Calculated properties

a-Al2O3 functionalized with OH at 7.2 groups/nm², surface O atom (bonded to 3 Al, and to Hf of the adsorbate; 1.9 Å below the adsorbate-free surface's top heavy atom) beside intact adsorbed Hf(OiPr)4, coverage 0.45 per nm² by r2SCAN on r2SCAN+rVV10 geometries (remark: one small patch, and a learned potential made the glass; the surface is metastable, as it has a lower form) => Bader charge of O (ground state) -1.63 e, Bader charge of O (with the core hole, counting its charge) -0.94 e
fluorosilicate glass (SiOF) with 7% F (modelled as Si36F8O68), reaction Si-O + HBr → Si-Br + H-O of one molecule with one Si-O bond, at one 1.62 Å bond picked as typical, with the attacked Si bonded to 4 O, and the leaving O to 2 Si at an angle of 150° to the bond by r2SCAN+rVV10 (remark: this method missed its lab check on reaction energies; the glass is a bond-switching model) => free energy of reaction (each gas at 1 bar, 25 °C) 1.58 eV, free energy of reaction (each gas at 1 bar, 400 °C) 2.15 eV, free energy of reaction (each gas at 1 bar, 900 °C) 2.88 eV